formula, space group, system, method, remark, result
orthorhombic SnCa₂O₄, "Pbam, no. 55", -, PBE, without LO-TO splitting, highest optical phonon frequency at Γ 580 1/cm
tetragonal SnAuNi₂, "P4/mmm, no. 123", "(001) biaxial strain, ε = +3.6%", r2SCAN, -, density of electronic states g(E) within roughly 0.2 eV on either side of the Fermi level 0.471 states/eV per atom; mean Fermi speed 4.509 10⁵ m/s; energy difference ΔE with respect to the unstrained lattice 9.457 meV per atom; average in-plane stress (σ_xx + σ_yy)/2 (tensile > 0) 2.789 GPa